cubic gallium(III) nitride, substitutional boron on the gallium site, substituted fraction x = 1/16 / r2SCAN / lattice parameter a 4.442 Å / mean distance between the dopant and its 4 nearest neighbours 1.654 Å / relative change in volume per atom -3.648 %
Ti2ZrRh3 (P4/mmm) / HSE12 / calculated electronic band gap 0.0 eV